a-InZnO (In:Zn = 5:1), In atom (bonded to 6 O; 2.73 Å from the defect) at an O vacancy holding two H (charge +2; as one H on metal and a hydroxyl; the missing O was bonded to 2 In and 1 Zn; nearest metals Zn at 1.9 Å, In at 2.3 Å, In at 2.5 Å, Zn at 2.7 Å and In at 3.4 Å) | r2SCAN meta-GGA (remark: such values missed their lab check, which had only other elements; a learned potential made the glass) | quadrupole coupling C_Q of ¹¹⁵In: 200 MHz | field-gradient asymmetry η: 0.42
rutile SnO2 in P42/mnm, Sr on Sn's site | HSE06 hybrid DFT (remark: a charge may not be stable) | highest stable charge: 2 e
Sc/P-codoped Hf0.5Zr0.5O2 in the antipolar Pbca phase, 3.12 cation% Sc and 3.12 cation% P, unstressed, disorder represented by a single Hf15Zr15ScPO64 quasirandom cell | DFT (PBEsol) (remark: not checked against measurements) | energy relative to the polar Pca21 phase: -1.8 meV per formula unit
transfer of one hydrogen atom from CH2CHCH* to the surface, leaving CH2CCH*, on RhAl(110) (Al/Rh-terminated, 5.9 preadsorbed Al(CH3)/nm²), A = 1.01 nm² | harmonic transition-state theory on RPBE//rev-vdW-DF2 (remark: the layer rearranges into a higher form than its reference, and a lower one may exist; an adsorbed state may be short-lived; the barrier may be far too high, as the path may not begin at the reactant's lowest pose; only an estimate, as no saddle converged) | log10 of the forward rate constant in s⁻¹ (200 °C): 0.0 | log10 of the forward rate constant in s⁻¹ (300 °C): 2.2 | log10 of the forward rate constant in s⁻¹ (400 °C): 3.9
HfZrO4 in Pc, no. 7, F_O-Y_Hf associate, polar orthorhombic phase, Hf and Zr in alternate (001) planes, charge +1, spin 1/2, on the O site with 2 Hf and 1 Zr at a mean 2.11 Å, about C1 symmetry, nucleus: Zr with 7 O at 2.05 to 2.24 Å, 2.17 Å from the atom with the most spin | DD-PBE0 on HSE06 geometries (remark: a lower, rearranged state exists; the isotropic part lacks core polarization) | axial ⁹¹Zr hyperfine coupling b (A∥ = a + 2b): -0.57 MHz
hexagonal La2O3, N_O-Zr_La associate, charge +3, spin 1/2, on the O site with 4 La at a mean 2.39 Å, about C1 symmetry, nucleus: O with 1 Zr at 2.17 Å and 3 La at 2.38 to 2.47 Å, 2.81 Å from the atom with the most spin | HSE06 hybrid DFT | net p spin on the atom (in its PAW sphere): 0.017 electrons
interstitial Ca atom in hydrogenated amorphous silicon containing 10 at.% hydrogen, charge state +2, averaged over cells | r²SCAN+rVV10 on r²SCAN geometries (remark: not checked against measurements; a learned potential made the glass; a saddle is unconfirmed; a lower path may be missing) | barrier to migrate 10 Å from its lowest site: 2.32 eV
amorphous mixed oxide of indium, gallium and zinc in the atomic proportions 1:1:2, O atom (bonded to 1 In and 2 Ga; 3.37 Å from the defect) at an O vacancy holding one H (charge +1; as H on metal; the missing O was bonded to 2 Ga and 1 Zn; nearest metals Ga at 1.8 Å, Zn at 2.2 Å, Ga at 2.9 Å, Zn at 3.1 Å and Zn at 3.2 Å) | HSE06 on r²SCAN geometries (remark: such values missed their lab check; a learned potential made the glass; includes a lasting rearrangement of the glass) | quadrupole coupling C_Q of ¹⁷O: 6.92 MHz
gas-phase reaction SnH2Cl2 + H2 → SnH3Cl + HCl | ωB97X-D3(BJ) | reaction entropy at 298 K and 1 bar: 18.6 J/(mol K) | zero-point contribution to the reaction enthalpy: 5.3 kJ/mol
C-type Y2O3, interstitial Sb diffusion, path: the lowest for long-range travel, charge -1 | HSE06 hybrid DFT (remark: not checked against measurements) | migration barrier: 1.64 eV
silicon-doped InSb (F-43m) with a dopant concentration of 9.0×10²⁰ atoms/cm³ (6.25% of the antimony replaced), neutral dopants in a periodic supercell, lattice constants fixed at the undoped r2SCAN+rVV10 values, without SOC | LAK on r²SCAN geometries (remark: the same calculation in HSE06 missed its lab check) | theoretical change in the band gap (undoped host with as many holes in jellium): -0.004 eV | rise of the absorption edge (undoped host with as many holes in jellium): 0.595 eV | optical effective mass (undoped host with as many holes in jellium): 0.408 m_e | unscreened plasma energy (undoped host with as many holes in jellium): 1.75 eV
h-BN in P63/mmc, C on N's site next to C on N's site, at the measured lattice, charge +1, spin 1/2, about C2v symmetry, nucleus: N with 3 B at 1.44 Å, 2.59 Å from the atom with the most spin | PBEsol on HSE06 geometries | isotropic ¹⁴N hyperfine coupling a: 2.21 MHz | axial ¹⁴N hyperfine coupling b (A∥ = a + 2b): 5.25 MHz | quadrupole coupling eQVzz/h of ¹⁴N: 1.17 MHz | net spin on the atom (in its Voronoi cell): 0.101 electrons
TiTaN2 in I41/amd, O migration by the interstitial mechanism, on the way O takes a site of N and pushes that atom out, in the fastest direction, along [001], under 1 bar of O2, as if the solution stayed dilute and no compound formed | RPBE + harmonic transition-state theory on rescaled r²SCAN geometries and vibrations (remark: not checked against measurements; the real crystal is probably full of vacancies, unlike this ideal one; one saddle of the network is mostly a move of host atoms, with an assumed prefactor) | log10 of the permeability in atoms/(m s) (100 °C): -18.1 | log10 of the permeability in atoms/(m s) (400 °C): -2.3 | log10 of the permeability in atoms/(m s) (800 °C): 5.1
(101) face of α-cristobalite (SiO2) bearing 4.9 single silanols (≡Si–OH) per square nanometre, reaction O-H* + Sn(iPr)(NMe2)3 → O-Sn(iPr)(NMe2)2* + HNMe2 (first ligand exchange), simulation cell of area 1.63 nm² | r²SCAN+rVV10 (remark: not checked against measurements; other bonds change too) | reaction energy (from the separated reactants to the separated products): -1.52 eV | reaction energy (from the separated reactants to the adsorbed products, before desorption): -2.17 eV | desorption energy of the gaseous product: 0.65 eV
single Co adatom on Cu(100) with Pb in a quarter of its top layer | r²SCAN+rVV10 (remark: the added element's arrangement is assumed) | distance to the nearest Cu atom (at the easiest hop's saddle): 2.27 Å | height above the clean surface's outermost atom (at the easiest hop's saddle): 1.19 Å | Bader charge (at the easiest hop's saddle): 0.15 e | magnitude of its Hirshfeld spin moment (at the easiest hop's saddle): 2.11 μB
TaSi2 in P6_222, no. 180, tin impurity atoms dissolved, Δμ_i ≤ 0 and vacancy E_f ≥ 0 as the only bounds on the rich limits, no limits from other compounds | r2SCAN meta-GGA (remark: this method missed its lab check) | equilibrium activation energy of diffusion by Si vacancies, from its most stable site (Ta-rich): 1.92 eV | equilibrium activation energy of diffusion by Si vacancies, from its most stable site (Si-rich): 2.61 eV
a-GaZnO (Ga:Zn = 5:1), O atom (bonded to 2 Ga and 1 Zn; 2.82 Å from the defect) at an O vacancy holding one H (charge +1; as H on metal; the missing O was bonded to 2 Ga and 1 Zn; nearest metals Ga at 2.0 Å, Ga at 2.0 Å, Zn at 2.6 Å, Ga at 3.1 Å and Ga at 3.3 Å) | LAK on r²SCAN geometries (remark: such values missed their lab check; a learned potential made the glass) | quadrupole coupling C_Q of ¹⁷O: 5.19 MHz
the reaction Al(CH3)2(Cp)* → Al(CH3)2* + (Cp)* on Al/Ru-terminated RuAl(110) | r²SCAN+rVV10//rev-vdW-DF2 (remark: this method puts whole depositions too far uphill; an adsorbate's ring lies on the surface, and has nearly left its metal; the slab's lower magnetic state isn't used) | reaction energy (each species adsorbed separately): -0.28 eV
SiH2I2* dissociation to SiH2I* and I* on the Ni/Si-terminated NiSi(111) surface at a preadsorbed Ni coverage of 7.8 nm⁻², A = 1.16 nm² | harmonic transition-state theory on RPBE//rev-vdW-DF2 (remark: the surface itself rearranges; an adsorbate has partly split; an adsorbed state may be short-lived; it may split as it lands; the path may rise further; only an estimate, as no saddle converged; further bonds break past the saddle) | log10 of the forward rate constant in s⁻¹ (200 °C): 12.0 | log10 of the forward rate constant in s⁻¹ (300 °C): 12.1 | log10 of the forward rate constant in s⁻¹ (400 °C): 12.1
V_O near the interfaces of a Hf0.5Zr0.5O2/SiO2 bilayer on Si(001), 1.1 Å into the amorphous Hf0.5Zr0.5O2 from interface 2, the first interface of SiO2 with Hf0.5Zr0.5O2, at a site bonded to 1 Hf + 2 Zr | TASK (remark: one site in one model; a metastable level in HSE06; the same calculation in HSE06 missed its lab check) | transition level above valence band of Si (+1/0): 0.76 eV
Nb4N3 in I4/mmm, no. 139, Hf diffusion via vacancies, on the Nb sublattice, in a pair with one Nb vacancy | PBEsol on r²SCAN geometries (remark: not checked against measurements; activation energies built on it missed their lab check) | migration barrier (within the (001) plane): 3.91 eV | upper bound on the migration barrier (in all three dimensions): 4.56 eV | top of the highest hop in which the guest moves (above the lowest guest-vacancy pair): 3.16 eV
β-Si3N4(0001) terminated with 6.0 NH2 and 6.0 NH groups per nm², reaction N-SiHCl2* + N → N-SiCl2* + NH (hydrogen abstraction by a radical; following N-H* + SiHCl3 → N-SiHCl2* + HCl; the grafted Si is bonded to one NH of the surface), simulation cell of area 1.50 nm² | r²SCAN+rVV10 (remark: charges from the smooth valence density) | Bader charge of the reacting Si atom at the transition state: 2.45 e | Bader charge of the reacting H atom at the transition state: -0.05 e | Bader charge of the reacting N atom at the transition state: -0.24 e
amorphous In-Ga-Zn oxide (In:Ga:Zn = 3:1:1), O atom (bonded to 2 In and 1 Ga; 2.53 Å from the defect) at an O vacancy holding one H (charge +1; as H on metal; the missing O was bonded to 2 In and 1 Ga; nearest metals Ga at 1.8 Å, In at 2.1 Å, In at 2.6 Å, In at 3.2 Å and In at 3.7 Å) | r2SCAN meta-GGA (remark: not checked against measurements; a learned potential made the glass; without the cell's charged background, about 0.2 eV higher per unit of positive charge; with the core hole its sign may differ) | initial-state O 1s binding-energy shift (relative to its element's mean in the defect-free film): 0.19 eV | initial-state O 1s binding-energy shift (relative to the same atom without the defect): 0.34 eV
wurtzite BeO in P63mc, F on O's site, net spin 1 μB at charge -2 and 0 μB at charge -3, in a metastable form at charge -3 | HSE06 hybrid DFT (remark: one charge is never the lowest (negative U); such values missed their lab check) | emission width at 0 K (hole capture at charge -3): 0.70 eV
bare α-Al2O3(0001), Cl atom (bonded to Al of the surface) of intact adsorbed SiH3Cl, coverage 0.73 per nm² | r²SCAN ΔSCF on r²SCAN+rVV10 geometries (remark: its lab check passed, but had no case like this; partly dissociated, with a bond stretched by over 18%; at best metastable, as a reacted form is lower; a bond of the surface opens) | core-level Cl 2p3/2 binding energy (from the vacuum level of the adsorbate-free surface, calibrated to one measured line): 204.43 eV
amorphous mixed oxide of indium, gallium and zinc in the atomic proportions 3:2:1, In atom (bonded to 5 O; to 6 O without the defect; 2.26 Å from the defect) at an O vacancy (charge 0; the missing O was bonded to 4 In; nearest metals In at 1.7 Å, In at 2.1 Å, In at 2.1 Å, In at 2.3 Å and Ga at 3.3 Å) | LAK on r²SCAN geometries (remark: such values missed their lab check, which had only other elements; a learned potential made the glass) | quadrupole coupling C_Q of ¹¹⁵In: -189 MHz
a regular Si-N bond near the interface of nitrided SiO2 on the polar faces of 4H-SiC, 1.2 Å into the 4H-SiC from interface 2, the C face, (000-1), of 4H-SiC against nitrided SiO2, total charge 0, reaction: among the atoms of Si-N + H2O, a step that breaks O-H and forms N-H and Si-O | RPBE (remark: one path at one site in one model; a more direct path may be much lower; not checked against measurements) | forward barrier: 0.38 eV | reverse barrier: 0.20 eV
W in Im-3m, no. 229, ordered alloy with Mg substituting for 1 of 16 W atoms, neutral W15Mg supercell, space group Pm-3m, uniaxial tension along [100], transverse stresses relaxed | r2SCAN meta-GGA | distance between the W-W neighbours that the load stretches most (at 12.5% tensile strain): 3.648 Å | distance between the W-W neighbours that the load stretches most (at 15% tensile strain): 3.745 Å | distance between the W-W neighbours that the load stretches most (at 17.5% tensile strain): 3.841 Å | distance between the W-W neighbours that the load stretches most (at 20% tensile strain): 3.910 Å
amorphous mixed oxide of indium, gallium and zinc in the atomic proportions 1:1:4, H atom (neighbours Ga at 1.68 Å (which has 3 O), Zn at 1.75 Å (3 O); nearest O at 2.78 and 2.83 Å) at an O vacancy holding one H (charge 0; as H on metal; the missing O was bonded to 1 Ga and 2 Zn; nearest metals Ga at 1.9 Å, Zn at 2.0 Å, Zn at 2.3 Å, In at 2.8 Å and Zn at 3.5 Å) | HSE06 on r²SCAN geometries (remark: a learned potential made the glass; it may ionize in a larger cell; this form is never the stable one in HSE06) | net s spin on the atom (in its PAW sphere): 0.012 electrons
HfO2 in Pca21, Al on Hf's site, net spin 2 μB at charge +1 and 1 μB at charge 0 | DD-r²SCAN (remark: the same atoms are lower as another defect; the host itself traps this carrier about as well) | transition level above valence band (+1/0): 0.93 eV | transition level below conduction band (+1/0): 5.95 eV
Zn2SnO4 (P4122) doped to 1.5×10²¹ cm⁻³ with H on the O sublattice (3.12% of sites), dopants neutral and periodically repeated, neighbours 3 Zn and 1 Sn, cell held at the undoped r2SCAN lattice, Wyckoff site symmetry 1, SOC off | r2SCAN meta-GGA (remark: the same calculation in HSE06 missed its lab check) | optical effective mass of the electrons: 0.570 m_e | unscreened plasma energy: 1.93 eV
bare TiN(100), reaction GaEt3 → GaEt2* + Et* (dissociative adsorption), 1.16 nm² cell | r²SCAN+rVV10 (remark: this method missed its lab check on barriers; a structure isn't fully relaxed) | activation barrier (from the adsorbed state): 0.79 eV | transition-state energy (relative to the separated reactants): -0.93 eV | reverse barrier: 0.06 eV | overall barrier (largest rise from any state to a later one): 0.79 eV